Within PET-OMat-S (machine-learned potential), MoGeSi (P4/mmm, No. 123) is found to have an arithmetic mean of the Voigt and Reuss shear moduli of 141.7 GPa, a Hill Young's modulus EH of 335.5 GPa, an elastic stiffness constant C11 of 326.5 GPa, an elastic stiffness constant C12 of 112.3 GPa, an elastic stiffness constant C13 of 81.11 GPa and an elastic stiffness constant C33 of 389.2 GPa.
Within PET-OMAD-S (machine-learned potential), K5AuIBr3 (Cm, No. 8) is found to have an arithmetic mean of the Voigt and Reuss shear moduli of 6.41 GPa, a Hill Young's modulus EH of 16.32 GPa, a highest Γ-point phonon frequency of the simulation cell of 127.9 cm⁻¹, a mixing enthalpy with respect to C2/m K5AuI4 and C2/m K5AuBr4 of 3.446 meV/atom, a νH of 0.272 and a longitudinal wave velocity of the polycrystalline aggregate of 2.449 km s⁻¹.
Within GGA-PBEsol, LiIrTe2 (lithium iridium telluride) (P-3m1, No. 164) is found to have an arithmetic mean of the Voigt and Reuss shear moduli of 37.19 GPa, a Hill Young's modulus EH of 91.06 GPa, an elastic stiffness constant C11 of 157.1 GPa, an elastic stiffness constant C12 of 53.78 GPa, an elastic stiffness constant C13 of 34.12 GPa and an elastic stiffness constant C33 of 44.48 GPa.
Within PET-OMAD-S (machine-learned potential), Rb2SnHg2Te4 (rubidium tin mercury telluride) (C2/m, No. 12) is found to have an arithmetic mean of the Voigt and Reuss shear moduli of 10.46 GPa, a Hill Young's modulus EH of 26.57 GPa, a νH of 0.270, a longitudinal wave velocity of the polycrystalline aggregate of 2.289 km s⁻¹, a S-wave velocity of the polycrystalline material of 1.285 km s⁻¹ and an elastic-constant Debye temperature TD of 130.2 K.
Within PET-OMAD-S (machine-learned potential), CsLiPtF6 (cesium lithium platinum fluoride) (P312, No. 149) is found to have an arithmetic mean of the Voigt and Reuss shear moduli of 10.29 GPa, a Hill Young's modulus EH of 27.08 GPa, an elastic stiffness constant C11 of 35.37 GPa, an elastic stiffness constant C12 of 16.20 GPa, an elastic stiffness constant C13 of 17.76 GPa and an elastic stiffness constant C33 of 48.61 GPa.
t-LaVO4 was studied in GGA-PBEsol, where its arithmetic mean of the Voigt and Reuss shear moduli equals 34.83 GPa, its Hill Young's modulus EH equals 94.98 GPa, its elastic stiffness constant C11 equals 198.7 GPa, its elastic stiffness constant C12 equals 38.08 GPa, its elastic stiffness constant C13 equals 77.82 GPa and its elastic stiffness constant C33 equals 297.1 GPa.
ZrGaAl2 intermetallic (I4/mmm, No. 139) was studied in MACE-MPA-0 (machine-learned potential), where its arithmetic mean of the Voigt and Reuss shear moduli equals 77.08 GPa, its Hill Young's modulus EH equals 182.6 GPa, its elastic stiffness constant C11 equals 197.9 GPa, its elastic stiffness constant C12 equals 103.6 GPa, its elastic stiffness constant C13 equals 29.12 GPa and its elastic stiffness constant C33 equals 168.3 GPa.
MoPt2Ag intermetallic (P4/mmm, No. 123) was studied in EAM (force field), where its arithmetic mean of the Voigt and Reuss shear moduli equals 40.60 GPa, its Hill Young's modulus EH equals 112.1 GPa, its elastic stiffness constant C11 equals 257.3 GPa, its elastic stiffness constant C12 equals 101.4 GPa, its elastic stiffness constant C13 equals 133.8 GPa and its elastic stiffness constant C33 equals 171.6 GPa.
Within PET-OMat-S (machine-learned potential), CdGa2S4 (cadmium gallium sulfide) (P-42m, No. 111) is found to have an arithmetic mean of the Voigt and Reuss shear moduli of 22.75 GPa, a Hill Young's modulus EH of 58.08 GPa, an elastic stiffness constant C11 of 65.53 GPa, an elastic stiffness constant C12 of 46.90 GPa, an elastic stiffness constant C13 of 27.44 GPa and an elastic stiffness constant C33 of 60.06 GPa.
Within GGA-PBEsol, CsAcF4 (cesium actinium fluoride) (P4/mmm, No. 123) is found to have an arithmetic mean of the Voigt and Reuss shear moduli of 23.49 GPa, a Hill Young's modulus EH of 61.20 GPa, an elastic stiffness constant C11 of 103.3 GPa, an elastic stiffness constant C12 of 32.22 GPa and an elastic stiffness constant C13 of 29.77 GPa.
ScCo4Zn intermetallic (F-43m, No. 216) was studied in PET-OMat-S (machine-learned potential), where its arithmetic mean of the Voigt and Reuss shear moduli equals 48.44 GPa, its Hill Young's modulus EH equals 129.3 GPa, its elastic stiffness constant C11 equals 178.4 GPa, its elastic stiffness constant C12 equals 106.4 GPa, its elastic stiffness constant C44 equals 59.08 GPa and its νH equals 0.335.
Ir2ZnGe (Fm-3m) was studied in MACE-MPA-0 (machine-learned potential), where its arithmetic mean of the Voigt and Reuss shear moduli equals 42.56 GPa, its Hill Young's modulus EH equals 120.3 GPa, its elastic stiffness constant C11 equals 259.1 GPa, its elastic stiffness constant C12 equals 218.7 GPa, its elastic stiffness constant C44 equals 69.77 GPa and its νH equals 0.414.
Ag2HgSnS4 (silver mercury tin sulfide) (I-42m, No. 121) was studied in GGA-PBEsol, where its arithmetic mean of the Voigt and Reuss shear moduli equals 15.34 GPa, its Hill Young's modulus EH equals 42.52 GPa, its elastic stiffness constant C11 equals 72.60 GPa, its elastic stiffness constant C12 equals 56.16 GPa, its elastic stiffness constant C13 equals 56.21 GPa and its elastic stiffness constant C33 equals 75.17 GPa.
Within PET-OMat-S (machine-learned potential), Hf2RuNi intermetallic (P4/mmm, No. 123) is found to have an arithmetic mean of the Voigt and Reuss shear moduli of 57.97 GPa, a Hill Young's modulus EH of 155.9 GPa, an elastic stiffness constant C11 of 262.2 GPa, an elastic stiffness constant C12 of 110.6 GPa, an elastic stiffness constant C13 of 135.7 GPa and an elastic stiffness constant C33 of 215.3 GPa.
BaAgIn2Ge (barium silver indium germanide) (Imm2, No. 44) was studied in PET-OMat-S (machine-learned potential), where its arithmetic mean of the Voigt and Reuss shear moduli equals 15.81 GPa, its Hill Young's modulus EH equals 41.90 GPa, its νH equals 0.326, its longitudinal wave velocity of the polycrystalline aggregate equals 3.024 km s⁻¹, its S-wave velocity of the polycrystalline material equals 1.538 km s⁻¹ and its elastic-constant Debye temperature TD equals 170.6 K.
LiNbO3-type MgTiO3 was studied in PET-OMAD-S (machine-learned potential), where its arithmetic mean of the Voigt and Reuss shear moduli equals 77.59 GPa, its Hill Young's modulus EH equals 201.5 GPa, its elastic stiffness constant C11 equals 306.7 GPa, its elastic stiffness constant C12 equals 129.4 GPa, its elastic stiffness constant C13 equals 99.69 GPa and its elastic stiffness constant C33 equals 246.6 GPa.
Within PET-OMAD-S (machine-learned potential), Ag5PdSn2 intermetallic (I4/mmm, No. 139) is found to have an arithmetic mean of the Voigt and Reuss shear moduli of 21.16 GPa, a Hill Young's modulus EH of 59.38 GPa, a highest Γ-point phonon frequency of the simulation cell of 171.2 cm⁻¹, a νH of 0.403, a longitudinal wave velocity of the polycrystalline aggregate of 3.541 km s⁻¹ and a S-wave velocity of the polycrystalline material of 1.428 km s⁻¹.
Within PET-OMAD-S (machine-learned potential), Sn8PbSi (I-4) is found to have an arithmetic mean of the Voigt and Reuss shear moduli of 17.69 GPa, a Hill Young's modulus EH of 46.44 GPa, an elastic stiffness constant C11 of 61.02 GPa, an elastic stiffness constant C12 of 29.20 GPa, an elastic stiffness constant C13 of 33.23 GPa and an elastic stiffness constant C33 of 57.81 GPa.
Ag2AuTlTiS4 (P-42m, No. 111) was studied in PET-OMat-S (machine-learned potential), where its arithmetic mean of the Voigt and Reuss shear moduli equals 7.18 GPa, its Hill Young's modulus EH equals 20.26 GPa, its highest Γ-point phonon frequency of the simulation cell equals 381.4 cm⁻¹, its νH equals 0.411, its longitudinal wave velocity of the polycrystalline aggregate equals 2.910 km s⁻¹ and its S-wave velocity of the polycrystalline material equals 1.134 km s⁻¹.
Within PET-OMat-S (machine-learned potential), Mg4HfSiO8 (F-43m, No. 216) is found to have an arithmetic mean of the Voigt and Reuss shear moduli of 65.86 GPa, a Hill Young's modulus EH of 172.2 GPa, an elastic stiffness constant C11 of 216.2 GPa, an elastic stiffness constant C12 of 115.6 GPa, an elastic stiffness constant C44 of 78.89 GPa and a νH of 0.307.
Within PET-OMat-S (machine-learned potential), MgPd2Zn3 (P6/mmm) is found to have an arithmetic mean of the Voigt and Reuss shear moduli of 29.09 GPa, a Hill Young's modulus EH of 79.05 GPa, an elastic stiffness constant C11 of 112.2 GPa, an elastic stiffness constant C12 of 75.11 GPa, an elastic stiffness constant C13 of 71.39 GPa and an elastic stiffness constant C33 of 204.2 GPa.
Within GGA-PBEsol, LiPbCl3 (lithium lead chloride) (Pm, No. 6) is found to have an arithmetic mean of the Voigt and Reuss shear moduli of 5.74 GPa, a Hill Young's modulus EH of 14.93 GPa, a νH of 0.300, a longitudinal wave velocity of the polycrystalline aggregate of 2.322 km s⁻¹ and a S-wave velocity of the polycrystalline material of 1.241 km s⁻¹.
Y6NbS12 (yttrium niobium sulfide) (R-3, No. 148) was studied in MACE-MPA-0 (machine-learned potential), where its arithmetic mean of the Voigt and Reuss shear moduli equals 15.96 GPa, its Hill Young's modulus EH equals 43.87 GPa, its elastic stiffness constant C11 equals 80.59 GPa, its elastic stiffness constant C12 equals 55.35 GPa, its elastic stiffness constant C13 equals 41.24 GPa and its elastic stiffness constant C33 equals 87.97 GPa.
SrCaW2O8 (I-4) was studied in MACE-MPA-0+D3(BJ) (machine-learned potential), where its arithmetic mean of the Voigt and Reuss shear moduli equals 19.62 GPa, its Hill Young's modulus EH equals 53.95 GPa, its highest Γ-point phonon frequency of the simulation cell equals 864.9 cm⁻¹, its mixing enthalpy with respect to I41/a SrWO4 and I41/a CaWO4 equals 8.284 meV/atom, its νH equals 0.375 and its longitudinal wave velocity of the polycrystalline aggregate equals 4.016 km s⁻¹.
Within PET-MAD-S 1.6+D3(BJ) (machine-learned potential), CsPbSe3 (cesium lead selenide) (P-1, No. 2) is found to have an arithmetic mean of the Voigt and Reuss shear moduli of 7.44 GPa, a Hill Young's modulus EH of 19.16 GPa, a νH of 0.288, a longitudinal wave velocity of the polycrystalline aggregate of 2.197 km s⁻¹, a S-wave velocity of the polycrystalline material of 1.198 km s⁻¹ and an elastic-constant Debye temperature TD of 119.4 K.
NaAgCdSiTe4 (I-4, No. 82) was studied in PET-OMat-S (machine-learned potential), where its arithmetic mean of the Voigt and Reuss shear moduli equals 7.76 GPa, its Hill Young's modulus EH equals 21.40 GPa, its elastic stiffness constant C11 equals 42.50 GPa, its elastic stiffness constant C12 equals 26.55 GPa, its elastic stiffness constant C13 equals 25.91 GPa and its elastic stiffness constant C33 equals 30.05 GPa.
Within EAM (force field), WAg2Cu intermetallic (P4/mmm, No. 123) is found to have an arithmetic mean of the Voigt and Reuss shear moduli of 38.61 GPa, a Hill Young's modulus EH of 106.5 GPa, an elastic stiffness constant C11 of 241.3 GPa, an elastic stiffness constant C12 of 83.10 GPa, an elastic stiffness constant C13 of 120.6 GPa and an elastic stiffness constant C33 of 188.4 GPa.
Y2CuIn (Fm-3m) was studied in PET-OMat-S (machine-learned potential), where its arithmetic mean of the Voigt and Reuss shear moduli equals 26.56 GPa, its Hill Young's modulus EH equals 69.76 GPa, its elastic stiffness constant C11 equals 85.02 GPa, its elastic stiffness constant C12 equals 50.83 GPa, its elastic stiffness constant C44 equals 35.69 GPa and its νH equals 0.313.
Within PET-MAD-S 1.6 (machine-learned potential), K2Mg3GeP4 (C222, No. 21) is found to have an arithmetic mean of the Voigt and Reuss shear moduli of 14.89 GPa, a Hill Young's modulus EH of 37.47 GPa, a highest Γ-point phonon frequency of the simulation cell of 381.0 cm⁻¹, a νH of 0.258, a longitudinal wave velocity of the polycrystalline aggregate of 4.421 km s⁻¹ and a S-wave velocity of the polycrystalline material of 2.524 km s⁻¹.
Within PET-OMAD-S (machine-learned potential), Zr3Cd3Cu2 (P-62m) (remark: doubtful: it relaxed to a cell whose proportions differ from the given one's by over 8%) is found to have an arithmetic mean of the Voigt and Reuss shear moduli of 34.99 GPa, a Hill Young's modulus EH of 93.63 GPa, an elastic stiffness constant C11 of 154.2 GPa, an elastic stiffness constant C12 of 66.83 GPa, an elastic stiffness constant C13 of 86.98 GPa and an elastic stiffness constant C33 of 97.13 GPa.
NbVCN (P-6m2, No. 187) was studied in PET-OMat-S (machine-learned potential), where its arithmetic mean of the Voigt and Reuss shear moduli equals 150.3 GPa, its Hill Young's modulus EH equals 381.4 GPa, its elastic stiffness constant C11 equals 426.6 GPa, its elastic stiffness constant C12 equals 121.8 GPa, its elastic stiffness constant C13 equals 223.5 GPa and its elastic stiffness constant C33 equals 553.1 GPa.
Within MACE-MPA-0+D3(BJ) (machine-learned potential), CdAlAsS (R3m) is found to have an arithmetic mean of the Voigt and Reuss shear moduli of 19.47 GPa, a Hill Young's modulus EH of 53.18 GPa, an elastic stiffness constant C11 of 97.64 GPa, an elastic stiffness constant C12 of 49.91 GPa, an elastic stiffness constant C13 of 46.19 GPa and an elastic stiffness constant C33 of 113.9 GPa.